Compound	Symmetry	Theory	Highest polar longitudinal frequency [cm-1]
SeS	C2	r2SCAN and r2SCAN+rVV10	543
ZnCe2BaS5	I4/mcm	r2SCAN and HSE06	392
ordered Sr0.5Ca0.5F2	I41/amd	r²SCAN	431
ScSnMoO6	P42nm	PBEsol+U	758
RbCuF3	I4/mcm	r2SCAN and HSE06	542
CaN	C2/m	r2SCAN and HSE06	523
SrTeSe2	Pm	r2SCAN and r2SCAN+rVV10	204
CrSbP2O8	P21/m	r2SCAN+U and HSE06	1315
CaO2	C2/c	r²SCAN	504
CuCsO2	Cmcm	r²SCAN	710
Pt4Zr2HfSb4	I-42m	r²SCAN	231
francisite-type ErCu3O8Se2Cl	-	r2SCAN and HSE06	824